First-principles data

Within HSE06 ΔSCF on r2SCAN geometries, a Ca–W defect pair (CaHf–WHf) in monoclinic hafnium dioxide (charge 0, atom: W with 7 O at 1.83 to 2.23 Å, part of the defect) (remark: such values missed their lab check, which had only other elements) is found to have a W 4f binding energy minus that of tungsten substituting for hafnium in charge state +2 of -0.55 eV.